| formula | space group | system | functional | remark | result |
|---|---|---|---|---|---|
| one N2 molecule on free-standing graphene with a hexavacancy formed by removing one six-membered ring | - | at the equilibrium physisorption geometry | r2SCAN+rVV10 | the molecule can also react with the sheet | maximum atomic displacement in the sheet 0.02 Å; total magnetic moment 0.00 μ_B; μ_anti,max (PAW sphere) 0.58 μ_B; largest site-projected magnetic moment, absolute value within its PAW sphere 0.58 μ_B |
| reaction ZrCpCl3* + SiI3* → ZrCpCl2* + SiClI3* on Si-terminated ZrSi2(021) (axes c < a < b) | - | - | rev-vdW-DF2 | this method puts whole depositions too far uphill | reaction energy for separately adsorbed reactants and products 0.55 eV |
| In-Zn-O in the amorphous phase (In:Zn at. ratio 1:3) | - | O atom (bonded to 2 In and 1 Zn; to 2 In and 2 Zn without the defect; 3.33 Å from the defect) at interstitial H (charge +1; as a hydroxyl; nearest metals Zn at 2.4 Å, In at 2.5 Å, Zn at 2.5 Å, In at 2.6 Å and Zn at 3.0 Å) | HSE06 on r2SCAN geometries | such values missed their lab check; a learned potential made the glass | ¹⁷O quadrupole coupling constant (C_Q) 3.00 MHz |
| TaI5 on CH3-covered, Si-terminated TaSi2(10-12) (CH3 coverage 6.5 nm⁻²) | - | slab area 1.53 × 10⁻¹⁴ cm² per cell | rev-vdW-DF2 | the surface itself rearranges; an adsorbed state may be short-lived | net adsorbate charge (Bader partitioning of the electron density) -0.35 e; ΔΦ (after minus before adsorption) 0.75 eV; highest-frequency harmonic mode of the adsorbate 213 cm-1 |
| H_i in a-In-Ga-Zn-O (In:Ga:Zn = 1:3:6) | - | 154-atom model no. 1 | DD-PBE0 + transition-state theory with r2SCAN prefactors | a learned potential made the glass; the activation energy is too high, to judge by measurements | base-10 logarithm of the defect diffusivity in cm²/s at 100 °C, Fermi energy at the conduction band edge, with trapping at charge -1 -22.9; base-10 logarithm of the defect diffusivity in cm²/s at 200 °C, Fermi energy at the conduction band edge, with trapping at charge -1 -18.4; base-10 logarithm of the defect diffusivity in cm²/s at 300 °C, Fermi energy at the conduction band edge, with trapping at charge -1 -15.3; base-10 logarithm of the defect diffusivity in cm²/s at 400 °C, Fermi energy at the conduction band edge, with trapping at charge -1 -13.2 |
| rhombohedral perovskite LaAlO3 | - | N-Sr pair (NO–SrLa), q = +2 | DFT-r2SCAN | such values missed their lab check | initial-state shift in O 1s core-electron binding energy (ΔCEBE) from its perfect-crystal value, for a single atom 2.0 Å from the defect center 2.63 eV; initial-state O 1s core-level binding-energy shift relative to the perfect crystal (single atom 2.5 Å from the defect center, lower value of the 2 inequivalent sites at that distance) 0.54 eV; initial-state O 1s core-level binding energy shift relative to the pristine crystal for an atom 2.5 Å from the defect center (higher value of 2 inequivalent site types at that distance) 2.66 eV; initial-state shift in O 1s core-electron binding energy (ΔCEBE) from its perfect-crystal value, for a single atom 2.6 Å from the defect center 0.26 eV; initial-state shift in O 1s core-electron binding energy (ΔCEBE) from its perfect-crystal value, for a single atom 2.7 Å from the defect center 0.34 eV; O 1s BE shift vs. the defect-free crystal in the initial-state approximation (single atom 3.3 Å from the defect centre, 3rd highest in value of 3 environments at this distance) 0.07 eV |
| O_i in a-In-Ga-Zn-O (In:Ga:Zn = 1:2:1) | - | site-averaged value | DD-PBE0 | a learned potential made the glass; not checked against measurements; it may sooner change its charge at most sites; a lower hop is often missed | lowest single-hop barrier (charge 0, the O-O bond passes to another pair of O) 1.65 eV |
| AlN | - | B-Ca pair (BAl–CaAl), charge -1, atom: B with 3 N at 1.45 to 1.57 Å, part of the defect | HSE06 ΔSCF on r2SCAN geometries | such values missed their lab check, which had only other elements | B 1s core-level binding energy shift relative to substitutional B on the Al site in charge state 0 -0.76 eV |
| ScF3(100) at its fivefold site | - | reaction Sc(tfac)* + 2 F* → Sc vacancy + ScF2(tfac)(g) (tfac = trifluoroacetylacetonate) at a top Sc atom (originally bonded to 5 F), 1.62 nm² cell | ωB97M-V//r2SCAN+rVV10 | not checked against measurements; includes a rearrangement of the surface; the vacancy's form may be peculiar to r2SCAN+rVV10 | etch product desorption energy 5.77 eV |
| a single Au adatom on bare rutile TiO2(110) | - | - | HSE06+D3(BJ)//r2SCAN+rVV10 | the same calculation in r2SCAN+rVV10 missed its lab check on metal adatoms; depends on the slab's thickness | energy of adsorption from the free atom (negative for stable adsorption) -0.801 eV |
| an extra Cl atom in amorphous Ta50C25N25 | - | in one cell, at the highest saddle of the easiest endless path, with nearby atoms Ta 2.29, Ta 2.32, C 2.40, Ta 2.41, C 2.54, C 2.59, N 2.59, C 2.62 Å away, without zero-point energy | RPBE on rescaled r2SCAN geometries | not checked against measurements; for H in metallic glasses such barriers are mostly above the measured ones; a learned potential made the glass | activation energy for permeation per atom relative to Cl2 gas 4.57 eV |
| third transition state in the aqueous cleavage of the Si-Si bond of SiH(OSiH3)2-SiH3 (a cluster model of silicon's native oxide) by water (helped by NH3) | - | 3 further explicit waters, etchant at 1 mol/L, associative path; at this point: H transfer | ωB97M-V/SMD//B3LYP-D4 | - | partial charge on the central Si from IAO population analysis 1.67 e; partial charge on the leaving silicon from intrinsic atomic orbital analysis -0.09 e |
| Pca2_1 Hf0.5Zr0.5O2:(La,Y) with 6.25% La and 6.25% Y on the cation sublattice and 3.12% charge-compensating V_O on the O sublattice | - | stress-free, Hf14Zr14La2Y2O62 SQS supercell, one configuration | DFT-r2SCAN | not checked against measurements | mean high-frequency relative permittivity 4.73 |
| In-Zn-O in the amorphous phase (In:Zn at. ratio 1:5) | - | Zn atom (bonded to 4 O; 3.29 Å from the defect) at an O vacancy holding two H (charge +2; as one H on metal and a hydroxyl; the missing O was bonded to 2 In and 2 Zn; nearest metals Zn at 1.8 Å, In at 2.4 Å, In at 2.4 Å, Zn at 2.8 Å and Zn at 3.6 Å) | DFT-r2SCAN | such values missed their lab check; a learned potential made the glass | ⁶⁷Zn quadrupole coupling C_Q (eQV_zz/h) -19.1 MHz; quadrupolar asymmetry 0.34 |
| O vacancy near the interface of SiO2 on strain-relaxed Si0.25Ge0.75(001) | - | 0.1 Å into the Si0.25Ge0.75 from interface 1, total charge 0, reaction: Si-Si + HF → Si-F + H-Si | HISS | one path at one site in one model; an end point may not be fully relaxed; not checked against measurements | EIS − E(site⁰) − E(HF, gas) -0.02 eV; TS energy referenced to the separated reactants, neutral site and gas-phase HF 2.01 eV; energy of the final state with respect to the neutral site plus free HF -0.02 eV |
| the gas-phase protolysis Si(CH3)4 + PH3 → CH3Si(CH3)2PH2 + CH4 | - | - | r2SCAN-D4//ωB97X-D3(BJ) | - | heat of reaction ΔH at 298 K -25.9 kJ/mol |
| amorphous In-Ga-Zn oxide (In:Ga:Zn = 2:3:1) | - | O atom (neighbours Ga at 1.86 Å (which has 4 O), In at 2.04 Å (5 O), In at 2.31 Å (5 O); 1.98 Å from the defect) at an O vacancy (charge +2; the missing O was bonded to 1 In and 2 Ga; nearest metals Ga at 2.2 Å, In at 2.2 Å, Ga at 2.8 Å, Zn at 3.0 Å and In at 3.1 Å), 1 eV broadening, energy scale calibrated to ZnO's measured peak | LAK with a full core hole on r2SCAN geometries | such values missed their lab check; a learned potential made the glass | O K-edge XANES onset energy at σ = 0.25 Mb 531.34 eV; spectral centroid Ec of the oxygen K-edge absorption in the range 528 to 548 eV 538.44 eV; O K-edge XANES peak energy (peak 1 of 4) 532.6 eV; hν at the 2nd of 4 O K-edge absorption maxima 539.2 eV; energy position of peak 3 of 4 in the O K-edge absorption spectrum 541.2 eV; O K-edge XANES peak energy (peak 4 of 4) 544.8 eV |
| α-Al2O3 | R-3c | Si-Zn pair (SiAl–ZnAl), charge -1, spin 1/2, about C1 symmetry, nucleus: O with 1 Si at 1.74 Å and 3 Al at 1.89 to 2.08 Å, 1.74 Å from the atom with the most spin | r2SCAN on HSE06 geometries | this charge is never the stable one; the sign means little, as η is near 1 | CQ(¹⁷O) -2.99 MHz |
| hafnon (HfSiO4) | - | La-vacancy pair (LaHf–VO), charge 0, spin 1/2, about Cs symmetry, nucleus: Hf with 7 O at 2.04 to 2.25 Å, 3.16 Å from the atom with the most spin | DFT-HSE06 | this charge is never the stable one | ∫(ρ↑ − ρ↓) dV over the atom's Voronoi cell 0.040 electrons; PAW-sphere p spin population of the atom 0.001 electrons; d-orbital spin population in the atom's PAW sphere 0.016 electrons |
| nitrogen substituting for oxygen near the interface of amorphous HfO2 on amorphous InGa3Zn2O8 | - | 2.3 Å from interface 1 in a-InGa3Zn2O8, coordinated by 2 Ga and 1 In | DFT-HSE06 | one site in one model; its depth differs with its charge | net spin magnetic moment in charge state +5 0.00 μ_B; distance from the N atom to its nearest bonded neighbor, O, in the +5 charge state 1.213 Å; IAO charge of the N atom, charge state +5 0.38 e |
| β-Si3N4(0001) with 6.0 NH2 and 6.0 NH per nm² | - | reaction N-H* + Cu(acac)2 → N-Cu(acac)* + Hacac (first ligand exchange), 1.50 nm² cell | r2SCAN+rVV10 | this method missed its lab check on barriers; a higher saddle may lie on the way; the saddle covers only a later part of the step | surface reaction barrier from the adsorbed reactant, E_act 0.95 eV; transition state energy with respect to the isolated reactants -0.13 eV; overall barrier height, largest energy difference between any state and a later, higher one, counting desorption 1.60 eV |
| reaction of GeH4 with HN(CH3)2 to form GeH3N(CH3)2 and H2 in the gas phase | - | - | ωB97X-D3(BJ) | - | R_Ge–H (reacting bond in reactant 1) 1.53 Å; Mayer bond order in reactant 1 of the Ge–H bond involved in the reaction 0.96; Ge partial charge in the first reactant (Hirshfeld scheme) 0.24 e; second reactant's reacting H–N bond length 1.01 Å; Mayer's bond order for the reacting hydrogen-nitrogen bond in the second-listed reactant 0.98 |
| reaction WOF4(g) + SiH3N(CH3)2(g) → WO(N(CH3)2)F3(g) + SiH3F(g) | - | - | PW6B95-D3(BJ)//ωB97X-D3(BJ) (ωB97X-V for some structures) | not checked against measurements | enthalpic barrier at 298 K from infinitely separated reactants along the singlet reaction path -28.0 kJ/mol |
| single H atom on free-standing single-layer 1H-MoS2 with a monovacancy in the upper S plane | - | site reached on approach from above | r2SCAN+rVV10 | - | computed band gap at Γ for a periodic sheet of 80 atoms 0.44 eV |